DFT results

HfTi$_{2}$TaO$_{8}$ [Imm2] by r2SCAN+rVV10 → net moment 0.08 μB per atom
bcc Fe [Im-3m] by DFT-PBEsol → elastic Debye temperature 525.7 K [measured: Debye temperature = 453 K (calorimetric, heat capacity Debye fit)]
Ag2NiSn [Pmm2], +4.5% biaxial strain in the (001) plane by DFT-PBEsol → calculated band gap 0.00 eV
CuO (copper monoxide), 2D slab, in the unit cell of SnO by DFT (LDA) → density of states within about 0.4 eV of the Fermi level 0.434 states/eV per atom
NiPt [Pm$\bar{3}$m] by DFT-PBE → density of states within about 0.2 eV of the Fermi level 1.743 states/eV per atom
CsKMnH6 [F-43m] by PET-OMat-S+D3(BJ) (machine-learned potential) (remark: without LO-TO splitting) → top optical phonon 1701 cm⁻¹
ordered Zr$_{0.5}$Ti$_{0.5}$Si [Pmmm], pressure: 9 GPa by DFT-PBE → lattice constant a 3.742 Å, lattice constant b 3.843 Å, lattice constant c 4.251 Å, density 5.303 g/cm³, mean distance to the nearest neighbour 2.682 Å, shortest distance from Si to its first shell of neighbours 2.682 Å
ordered MnSe$_{0.5}$Te$_{0.5}$ [P2/m], uniaxial strain ε = +1.5% along [001] by DFT-r2SCAN → volume 22.7 Å³ per atom